{"formula": "Bi2 Ga2 In1 Sb1", "sg": "P3m1", "case": "neutral V_Bi defect (next to 3 Ga and 1 In), 24-atom supercell, elemental reference states", "xc": "LAK", "remark": "doubtful: it includes the strain energy of another functional's geometry", "formation energy [eV]": 1.82}
{"formula": "Mo2 S1 Se7 Ta2", "sg": "P3m1", "case": "neutral V_Ta defect (next to 3 S and 3 Se), 36-atom supercell, elemental reference states", "xc": "MACE-MPA-0 (machine-learned potential)", "remark": "doubtful: it includes the strain energy of another functional's geometry", "formation energy [eV]": 3.78}
{"formula": "S3 Se1 Sn2", "sg": "P-1", "case": "neutral S_Sn defect (site 3 of 3), 24-atom supercell, elemental reference states", "xc": "SCAN", "remark": "doubtful: it includes the strain energy of another functional's geometry", "formation energy [eV]": 3.10}
{"formula": "Mo1 S2 Se2 W1", "sg": "P3m1", "case": "neutral Cu_i defect, 24-atom supercell, elemental reference states", "xc": "DFT-LDA", "remark": "doubtful: it includes the strain energy of another functional's geometry", "formation energy [eV]": 0.89}